compound & space group & case & functional & remark & activation energy for diffusion including the vacancy formation energy relative to bulk aluminum [eV] \\
\hline
V2AlC & P63/mmc & Y migration by the vacancy mechanism, on Al's site, paired with a vacancy of Al & PBEsol on r²SCAN geometries & the same calculation in r2SCAN missed its lab check; an upper bound; diffusion in real samples may be far faster & 3.41 \\